| formula | symmetry | system | functional | remark | result |
|---|---|---|---|---|---|
| monoclinic Zr₅S₈ | C2/m, no. 12 | V(Zr)[0] (site 3 of 3), supercell of 26 atoms, under zirconium-rich conditions | OFR2 | doubtful: it includes the strain energy of another functional's geometry | formation enthalpy 3.38 eV |
| trigonal Au₇Cu₂ | P3̄1m, no. 162 | Pd(Au) (next to 6 Au and 6 Cu), on 1 of 21 sublattice sites | r2SCAN+SOC | doubtful | average DOS within approximately ±0.4 eV of the Fermi level 0.254 states/eV per atom |
| orthorhombic Cd₄SSe₃ | Amm2, no. 38 | - | SCAN+rVV10 | - | enthalpy of formation -0.69 eV/atom |
| Sn₃TeSeS₄ | - | sheet | MACE-MPA-0 (machine-learned potential) | - | max. Γ phonon freq. (computed cell) 280.8 cm⁻¹; alloy formation energy referenced to the corresponding Sn₃Se₂S₄ and Sn₃Te₂S₄ sheets 0.487 meV atom⁻¹ |
| monoclinic SrY₂Ag₂Al₇ | C2/m, no. 12 | Srᵢ[0], cell size N_atoms = 36 | r²SCAN | - | average DOS within approximately ±0.4 eV of the Fermi level 0.327 states/eV per atom |
| hexagonal YbZnSn | P6₃mc, no. 186 | (101̄0) slab, 8.0 Å thick film | MACE-MPA-0 (machine-learned potential) | - | surface formation energy 1.10 J m-2 |
| tetragonal La₄Ge₂As | I4̄2d, no. 122 | Si(Ge), on 1 of 8 sublattice sites | HSE | - | average DOS within approximately ±0.4 eV of the Fermi level 0.630 states/eV per atom |
| rhombohedral Ca₂RuZn₃ | R3̄m, no. 166 | Sr(Ca), on 1 of 8 sublattice sites | GGA-PBEsol | - | average DOS within approximately ±0.4 eV of the Fermi level 0.521 states/eV per atom |
| AuPS₂ | - | S(P)[0] in a sheet, cell size N_atoms = 32 | DFT-LDA | doubtful: the moment doesn't fit the electron count, so bands are partly filled on this k-mesh | net spin magnetisation per cell 0.650 Bohr magnetons; maximum spin magnetic moment on a single atom 0.104 Bohr magnetons |
| monoclinic Pd₈Si₂P | C2/m, no. 12 | - | PET-OMat-S (machine-learned potential) | - | bulk modulus K 161 GPa |
| monoclinic ZrPtSe₄ | C2/m, no. 12 | P(Se) (next to 3 Pt), on 1 of 24 sublattice sites | r2SCAN+D3(BJ) | - | substitutional energy 0.67 eV |
| trigonal BiSb₅Se₉ | P31m, no. 157 | - | BLYP+D3 | - | mh* (harmonic average over directions) 0.746 m_e |
| tetragonal Ta₃Mo₂Fe | P4/mmm, no. 123 | - | EAM (force field) | - | volume per atom 15.9 Å^3/atom |
| tetragonal Ga₅NP₄ | I4̄, no. 82 | - | MACE-MPA-0+D3(BJ) (machine-learned potential) | - | enthalpy of formation -0.37 eV/atom |
| NdPdPb2 | Cmcm | - | GGA-PBEsol | - | spin polarization near the Fermi level 74.68 %; maximum spin magnetic moment on a single atom 3.212 Bohr magnetons |
| cubic HfTiCr₄ | F4̄3m, no. 216 | - | DFT-LDA | - | average DOS within approximately ±0.4 eV of the Fermi level 0.747 states/eV per atom |